{"formula": "L12 PtNi3", "case": "Ca replacing Ni (Ca(Ni)), 1 of 24 replaced", "xc": "PBEsol", "unit-cell edge length a [Å]": 3.636, "average distance from the dopant site to its 12 nearest neighbors [Å]": 2.676, "ΔV_atom/V_atom [%]": 2.950}
{"formula": "(1 0 0)-oriented ordered Cd0.2Zn0.8Te surface", "sg": "I-4, no. 82", "case": "9.7 Å thick layer", "xc": "HISS+SOC", "computed min. direct gap [eV]": 2.358}